Calculated properties

Mn1 P1 Sc1 (I41md)
functional: DFT (PBE)
net spin moment: 0.00 μB per atom

Ag1 Cu1 In1 Sn1 (Pm), under 3 GPa
functional: DFT (PBE)
N(E) within ~0.2 eV of E_F: 0.336 states/eV per atom

O4 Ti1 Zr1 (P2/c), under biaxial strain of -1% in the (010) plane
functional: BLYP
remark: doubtful
hole conductivity effective mass (directional harmonic mean): 1.604 m0

tetragonal BaTiO3
functional: DFT (PBE)
ΔH_f: -3.10 eV per atom
observed: formation enthalpy -1659.8 kJ/mol, or -3.4405 eV/atom (298 K)